| Formula | System | Theory | Remark | Result |
|---|---|---|---|---|
| a-In–Ga–Zn–O with cation ratio In:Ga:Zn = 4:2:3 | nearest metal to an H on metal at an O vacancy holding one H (charge -1; with two electrons trapped on metals) | r²SCAN | such values missed their lab check; a learned potential made the glass; most sites may ionize in a larger cell; most sites are probably less stable than at charge +1 | zinc-67 quadrupolar coupling magnitude C_Q averaged across 5 sites where the atom is zinc 20.5 MHz; min abs(C_Q) of ⁶⁷Zn over 5 sites where the atom is Zn 15.0 MHz; unsigned ⁶⁷Zn QCC (C_Q), max. over 5 Zn sites 25.6 MHz; SD (1σ) of abs(C_Q) for ⁶⁷Zn over 5 Zn sites 4.6 MHz |
| amorphous In-Ga-Zn oxide (In:Ga:Zn = 4:1:1) | nearest metal to an H on metal at interstitial H (charge -1) | HSE06 on r²SCAN geometries | such values missed their lab check; a learned potential made the glass; some sites include a lasting rearrangement of the glass; most sites probably have a lower form | zinc-67 quadrupolar coupling magnitude C_Q averaged across 5 sites where the atom is zinc 22.7 MHz; min abs(C_Q) of ⁶⁷Zn over 5 sites where the atom is Zn 18.1 MHz; unsigned ⁶⁷Zn QCC (C_Q), max. over 5 Zn sites 32.2 MHz; SD (1σ) of abs(C_Q) for ⁶⁷Zn over 5 Zn sites 5.8 MHz |
| amorphous In-Zn oxide (In:Zn = 1:1) | nearest metal to an H on metal at an O vacancy holding one H (charge +1) | HSE06 on r²SCAN geometries | such values missed their lab check; a learned potential made the glass; some sites include a lasting rearrangement of the glass | zinc-67 quadrupolar coupling magnitude C_Q averaged across 6 sites where the atom is zinc 21.9 MHz; min abs(C_Q) of ⁶⁷Zn over 6 sites where the atom is Zn 10.7 MHz; unsigned ⁶⁷Zn QCC (C_Q), max. over 6 Zn sites 32.5 MHz; SD (1σ) of abs(C_Q) for ⁶⁷Zn over 6 Zn sites 7.7 MHz |
| amorphous InGaZnO4 cooled from the melt at 270 K/ps | metal atom (of those within 4 Å) whose 1s level changes most at an O vacancy (charge +2) | r²SCAN | such values missed their lab check; a learned potential made the glass; most sites include a lasting rearrangement of the glass | zinc-67 quadrupolar coupling magnitude C_Q averaged across 11 sites where the atom is zinc 40.7 MHz; min abs(C_Q) of ⁶⁷Zn over 11 sites where the atom is Zn 15.0 MHz; unsigned ⁶⁷Zn QCC (C_Q), max. over 11 Zn sites 59.6 MHz; SD (1σ) of abs(C_Q) for ⁶⁷Zn over 11 Zn sites 13.3 MHz; size of the quadrupole coupling C_Q of ⁶⁷Zn (mean over the 5 sites where it's bonded to 3 O) 51.7 MHz; size of the quadrupole coupling C_Q of ⁶⁷Zn (mean over the 6 sites where it's bonded to 4 O) 31.4 MHz |